Computed values

- amorphous SiO2 film surface with an areal OH density of 4.1/nm², tetrakis(dimethylamido)hafnium adsorbed on a full inhibitor layer of tris(dimethylamino)(methyl)silane (bound by SiMe(NMe2)3 + H* → SiC5H15N2* + C2H7N; 1.4 per nm²), less one molecule per cell,, 1.45 nm² cell: transition-state theory on r2SCAN+rVV10 (remark: not checked against measurements; one patch of a glass that a learned potential made; the slab has a lower form; with estimated vibrations) Arrhenius parameter E_a of molecular desorption at 250 °C 1.13 eV, log10 of the desorption prefactor of the molecularly adsorbed species in s⁻¹ at 250 °C 19.1, log10 of the molecular desorption rate constant in s⁻¹ at 150 °C 5.6, log10 of the molecular desorption rate constant in s⁻¹ at 250 °C 8.2, log10 of the molecular desorption rate constant in s⁻¹ at 350 °C 9.9